Simulation summary

We ran r2SCAN+rVV10 on initially bare bixbyite In2O3(111), after adsorbing 10.1 HCl per nm² (1.78 nm² cell) (remark: a rebuilt layer, which a real surface needn't reach; from a provisional projection) and found that its average ICOHP per intact O–In backbond prior to modification, for raised surface O coordinated to 1 added H is -3.15 eV and its mean post-modification ICOHP of the unbroken back bonds to indium for a lifted surface oxygen atom bonded to 1 of the added hydrogen atoms is -3.98 eV.